Simulation summary

GaAs(100)-(2×2) with As–As dimers on top, one H per dimer, etch step *Ga + *AsH + HCl(g) + H2O(g) → *Ga-Cl + *AsH-H + H2O(g) (HCl splitting its H-Cl bond over Ga and AsH, with H2O as the proton's relay), cell area 1.28 nm² by transition-state theory on HSE06-D3(BJ)//r2SCAN+rVV10 (remark: not checked against measurements) → log10 of the rate constant of crossing the barrier in s⁻¹ (from the adsorbed state, 25 °C) -4.7, log10 of the rate constant of crossing the barrier in s⁻¹ (from the adsorbed state, 250 °C) 2.0, log10 of the rate constant of crossing the barrier in s⁻¹ (from the adsorbed state, 600 °C) 5.5